Computed values

According to r2SCAN with HSE06's opening, amorphous SiO2/largely crystalline HfO2 with an oxide layer of 50% Eu and 50% Rb (remark: a learned potential made the glass; 4f levels left out) has a theoretical band gap of the slab of 4.490 eV. According to r2SCAN+rVV10, TiAl3(112) grown on NiSi2(110) has a work of interfacial separation of 2.72 J m⁻², a minimum distance across the interface d_min of 2.46 Å and a work function difference (film minus the substrate) of -0.48 eV. According to r2SCAN+rVV10, an Ag(111) coating on CaF2(111) (fluorite structure) has an interfacial separation of 2.71 Å. At the r²SCAN level, the AlPb/amorphous Al2O3 interface (remark: a learned potential made the glass; this method failed a lab check: effective work function on HfO₂) shows an effective workfunction Φ_eff of 3.742 eV. According to r2SCAN+rVV10, WSi2(001) grown on cubic GeTe(100) (remark: this method failed a lab check: work of separation) has a work of interfacial separation of 1.56 J m⁻². At the HSE06 + SOC level, the interface of Al0.0625Ga0.9375As0.75P0.25 with AlP0.4375As0.5625 (substrate: GaAs(001)) shows a barrier height for electrons going from the first layer to the second layer of -0.272 eV, a barrier height for holes going from the first layer to the second layer of 0.617 eV, a theoretical energy gap of the first layer of 1.568 eV and a theoretical energy gap of the second layer of 1.914 eV. At the r2SCAN+rVV10 with HSE06 band edges level, a VN(100) contact on Sr2Ta2O7(010) (remark: this method failed a lab check: a barrier's change between two metals on one substrate) shows an electron Schottky barrier of 0.00 eV and a hole Schottky barrier of 4.36 eV. At the r2SCAN+rVV10 with HSE06 band edges level, Na(110) on ZrO2(001) (baddeleyite structure) shows an electron Schottky barrier of 0.60 eV. At the r2SCAN with HSE06 band edges level, the Sr3Ir/amorphous Al2O3 interface (remark: a learned potential made the glass; doubtful) shows a hole Schottky barrier of 5.106 eV. According to HSE, C49-TiSi2(010)/Si(001):Y_Ti, interface site (1.69×10¹⁴ per cm²) (remark: a lone dopant may differ; an idealized interface; the same calculation in r2SCAN failed its lab check) has a Schottky barrier height change for electrons relative to the clean interface of -0.04 eV. At the r2SCAN+rVV10 level, a Nb(110) coating on KCl(001) (rock salt structure) shows an interfacial separation of 2.91 Å. According to r2SCAN+rVV10, SrO2(001) grown on hexagonal CdSe(10-10) has a work of interfacial separation of 0.44 J m⁻², a minimum distance across the interface d_min of 2.36 Å and a dipole-induced potential shift at the interface of -1.22 eV. At the r2SCAN+rVV10 with HSE06 band edges level, antimonene/MoS2 bilayer (remark: this method failed a lab check: barrier for holes) shows a barrier height for holes going from the bottom layer to the top layer of -1.299 eV. According to r2SCAN+rVV10 with HSE06 band edges, the cubic LaAlO3(100)/SrTe(100) heterojunction has a barrier height for holes going from the film to the substrate of -2.25 eV and a barrier height for electrons going from the substrate to the film of 0.42 eV. At the r²SCAN level, a TiTe/Si(110) Schottky contact shows an interface energy per unit area of 0.76 J m⁻². According to r2SCAN+rVV10 with HSE06 band edges, the Cu2HgSiSe4(110)/tetragonal ZrO2(101) heterojunction has a barrier height for holes going from the film to the substrate of 2.90 eV and a barrier height for electrons going from the substrate to the film of -1.75 eV. According to r²SCAN, the Al3Ir/amorphous HfO2 interface (remark: a learned potential made the glass; this method failed a lab check: effective work function on HfO₂) has an effective workfunction Φ_eff of 3.551 eV. At the r2SCAN+rVV10 level, VB(001) grown on MoB2(10-14) shows a work of interfacial separation of 5.10 J m⁻², a minimum distance across the interface d_min of 1.81 Å and a work function difference (film minus the substrate) of -0.76 eV. At the r2SCAN+rVV10 with HSE06 band edges level, the monoclinic Ga2O3(100)/cubic CuI(100) heterojunction shows a barrier height for holes going from the film to the substrate of -3.29 eV and a barrier height for electrons going from the substrate to the film of -1.68 eV. In experiments on the interface of CuI with Ga2O3 (β), the valence band offset is 0.25 eV (in size, XPS). In experiments on the interface of Ga2O3 with CuI, the conduction band offset is 1.25 eV (in size, XPS Kraut method). According to r2SCAN+rVV10 with HSE06 band edges, the XeF2(101)/ScAlN2(110) [wurtzite (10-10)] heterojunction has a barrier height for holes going from the film to the substrate of -0.98 eV and a barrier height for electrons going from the substrate to the film of -1.31 eV. At the r2SCAN+rVV10 level, Fddd TiGe2(010) on F-43m InAs(111)A shows a minimum distance across the interface d_min of 2.66 Å and a dipole-induced potential shift at the interface of -0.06 eV. At the r2SCAN+rVV10 level, TiSe2(0001) grown on trigonal La2O3(0001) shows a minimum distance across the interface d_min of 2.98 Å and a dipole-induced potential shift at the interface of 0.23 eV. At the r2SCAN+rVV10 with HSE06 band edges level, an Y3Ge4(001) contact on MgSiN2(010) (remark: this method failed a lab check: a barrier's change between two metals on one substrate) shows an electron Schottky barrier of 3.03 eV and a hole Schottky barrier of 2.56 eV. According to r2SCAN+rVV10, Pm-3m YB6(110) on P42/nmc HfO2(100) has a minimum distance across the interface d_min of 1.46 Å and a dipole-induced potential shift at the interface of 2.32 eV. According to r2SCAN+rVV10 with HSE06 band edges, SnS/PtTe2 bilayer has a barrier height for electrons going from the bottom layer to the top layer of 0.810 eV. According to r2SCAN+rVV10, a Cr(110) coating on Zr-terminated SrZrO3(101) (orthorhombic perovskite structure) (remark: this method failed a lab check: a work of adhesion's change between two substrates) has a work of separation (WoS) of 1.95 J m⁻², a work of adhesion (limited to the metal's work of cohesion) of 1.95 J m⁻² and a Young contact angle θY of 112 deg. At the r2SCAN with hybrid band edges level, amorphous BeHfO3 on a 4H-SiC substrate (remark: a learned potential made the glass) shows a barrier height for holes going from the semiconductor to the insulator of 2.231 eV. At the r2SCAN+rVV10 with HSE06 band edges level, a ScSb(100) contact on Te(10-10) (remark: this method failed a lab check: a barrier's change between two metals on one substrate) shows an electron Schottky barrier of 0.45 eV and a hole Schottky barrier of -0.04 eV. At the r2SCAN+rVV10 level, Ni(110) grown on trigonal GeO2(10-11) (remark: this method failed a lab check: work of separation) shows a work of interfacial separation of 2.00 J m⁻². According to r²SCAN, crystalline Mo3Pb on amorphous HfO2 with 4.5 O/nm² between them (remark: a learned potential made the glass; this method failed its lab check) has an effective workfunction Φ_eff of 4.379 eV. At the r2SCAN+rVV10 level, a Cu(001) coating on LiCl(001) (rock salt structure) shows an interfacial separation of 2.79 Å. At the r2SCAN+rVV10 level, LaSF(001) grown on MgAl2O4(100) shows a minimum distance across the interface d_min of 2.24 Å.